{"compound": "amorphous InGaZnO4", "system": "O atom (bonded to 2 Ga and 2 Zn at 1.96 to 2.09 Å), defect-free, quenched sample 6", "method": "HSE06 on r2SCAN geometries", "remark": "such values missed their lab check; a learned potential made the glass", "¹⁷O QCC (C_Q) [MHz]": 4.18}